First-principles data

1. α-Al2O3(0001) (hydroxylated, bridging OH: 15.3 nm⁻²), band of the Al-O stretch of OH bonded to two Al (one mode per cell) at the reacting site after the step O-H* + MoCl5 → O-MoCl4* + HCl, 1.4 nm² per periodic cell: r²SCAN+rVV10 (remark: the product may have lower forms) bond length averaged over the stretching bonds 1.788 Å, Cartesian IFC between the bonded atoms in the bond direction 13.1 eV/Å²
2. beta-Si3N4 (space group No. 176), point defect S_N, N sublattice position coordinated by 3 Si atoms, mean separation 1.74 Å, total spin magnetization 0 μB (charge state -1), 1 μB (charge state -2), metastable state of the -1 defect: r²SCAN (remark: it has rearranged away from the named sites; one charge is never the lowest (negative U); such values missed their lab check) full width at half maximum of the emission band at 0 K for hole capture at charge -2 0.47 eV
3. 2H-WS2 (space group P63/mmc), Ge on W's site: HSE nearest-neighbor Ge-S distance (charge state 0) 2.40 Å, Ge off-site displacement, q = 0 0.03 Å, nearest-neighbor Ge-S distance (charge state -1) 2.38 Å, Ge off-site displacement, q = -1 0.08 Å, nearest-neighbor Ge-S distance (charge state -2) 2.38 Å, Ge off-site displacement, q = -2 0.04 Å
4. reversible dissociation of C2H6O2(aq) to C2H5O2⁻(aq) and H⁺(aq), ligand, in any protonation state: ethylene glycol: ωB97M-V/SMD//B3LYP-D4 with no outer waters and a literature proton hydration energy (remark: this method missed its lab check; the method's mean absolute error on like measurements is 3.0 log units) pK_a at 25 °C 22.2, standard Gibbs free energy of reaction at 25 °C 126.7 kJ mol⁻¹